- SrZnGa (Imm2), (100) surface, 9.2 Å film: r²SCAN electronic density of states near the Fermi level (within about 0.2 eV) 0.474 states/eV per atom
- Co1 Cr4 In1 Se8 (F-43m): N12 electronic density of states near the Fermi level (within about 0.4 eV) 0.464 states/eV per atom, spin polarization P close to the Fermi level 50.70 %, largest local spin magnetic moment μ_spin 2.778 μB
- Rh3Cu7 (C2/m), (110) surface, 7.0 Å film: r²SCAN electronic density of states near the Fermi level (within about 0.2 eV) 0.981 states/eV per atom
- Hf5 In2 (P-1), Zn substituting for In (Zn_{In}), sublattice concentration 1/8: HSE06 electronic density of states near the Fermi level (within about 0.4 eV) 0.706 states/eV per atom
- Mg1 Pb2 Sn1 Te4 (P2/m): r²SCAN a 7.760 Å, lattice constant b 4.487 Å, unit-cell parameter c 7.818 Å
- Ga1 Li1 O2 (I-42d), (110) surface plane, 9.5-Å-thick slab: vdW-DF3-opt2 calculated direct band gap 2.679 eV; vs measured: bulk Ga1 Li1 O2 (orthorhombic, Pna21): band gap = 5.6 eV
- Ge1 Sc5 Se5 (C2/m): TM electronic density of states near the Fermi level (within about 0.4 eV) 0.244 states/eV per atom
- Al2 In1 N7 Sc4 (R-3m): MACE-MPA-0 (machine-learned potential) bulk elastic modulus 200 GPa